Computed values

* TaNbN<sub>2</sub> [Imm2, orthorhombic], uniaxially strained by +3% along [001]: PBE lattice parameter a 2.930 Å, b 5.754 Å, lattice constant c 5.267 Å, calculated density 11.29 g cm⁻³, average nearest-neighbor distance 2.234 Å, shortest center-to-vertex distance in the Nb coordination polyhedron 2.236 Å
* Hf<sub>3</sub>ZrO<sub>8</sub> [Pmm2, orthorhombic], under biaxial strain of +1.5% in the (100) plane: PBEsol lattice parameter a 3.520 Å, b 7.227 Å, lattice constant c 5.219 Å, calculated density 9.437 g cm⁻³, average nearest-neighbor distance 2.054 Å, shortest center-to-vertex distance in the Zr coordination polyhedron 2.056 Å